Li2Y2USe6 in C2/m / r2SCAN+rVV10 / separation of the two highest valence bands in the VBM spin channel 0.01 eV
Hf2ZrNi2Rh2As4 in Pm / DFT (r2SCAN) / NN Ni–As separation 2.33 Å / NN Rh–As separation 2.45 Å / NN Hf–As separation 2.61 Å / NN Zr–As separation 2.76 Å
orthorhombic Sr₃GeS₄ in Pmmm, no. 47 / r2SCAN+rVV10 shifted to the HSE06 gap / RI at 589 nm (along a) 2.65 / refractive index along the b axis at 589 nm 3.53 / refractive index along the c axis at 589 nm 2.58
triclinic C₉H₁₉NO₇ in P1, no. 1 / r2SCAN+rVV10 / EFG tensor eigenvalue Vzz for N -0.27 ×10²¹ V/m² / asymmetry parameter η of the N EFG tensor 0.71 / N NQCC (absolute value) 0.135 MHz / highest N NQR frequency 0.126 MHz